First-principles data

When the potassium copper chloride KCuCl₂ (I4̄2d) is calculated with GGA-PBEsol (remark: without LO-TO splitting), the ω_max(Γ) is 273 cm^-1.
We ran GGA-PBEsol on KO₂Cl (Cmcm) (remark: without LO-TO splitting) and found that its ω_max(Γ) is 819 cm^-1.